* tetragonal ordered Mg₀.₂Cd₀.₈Te (I-4m2), (001) in-plane biaxial strain of -2%: AM05 strain energy per atom 3.514 meV atom⁻¹, mean in-plane stress (negative in compression) -0.820 GPa
* monoclinic BiAg₂SbSe₄ (P2/m): PBEsol modulus of rigidity (Hill average) 22.11 GPa, Hill-averaged Young's modulus 60.00 GPa, ν (Hill average) 0.357, polycrystalline P-wave velocity 3.594 km s⁻¹, v_t (polycrystal) 1.696 km s⁻¹, Debye temperature Θ_D from the average sound velocity 199.0 K
* stannite HgCu₂GeS₄ (I-42m): PBEsol (remark: doubtful) κ_L along the c axis at 300 K 1.821 W m-1 K-1
* tetragonal cadmium tin sulfide Cd₄SnS₅ (I4/mmm), under 0.5 GPa pressure: r2SCAN relative change in volume ΔV/V_0 -0.660 %
* tetragonal Mg-Cu-Pb compound Mg₃Cu₂Pb (P4/mmm): r2SCAN+SOC volume 19 Å3/atom
* monoclinic ordered Cd₀.₂₅Hg₀.₅Zn₀.₂₅Te₀.₇₅S₀.₂₅ (Pm): MACE-MPA-0 (machine-learned potential) volume 32 Å3/atom
* cubic Nb-Ni-Cu-Al compound NbNiCuAl (F-43m), with the lattice vectors of ZrNiCuAl: PBEsol electronic DOS in a window of about ±0.2 eV centered on the Fermi energy 0.610 states/eV per atom, average Fermi velocity 3.619 10⁵ m/s, maximum spin magnetic moment on a single atom 0.000 μB
* orthorhombic Ca-Y-Pt-Ga compound CaYPtGa (Amm2): WC E_f -0.8 eV/atom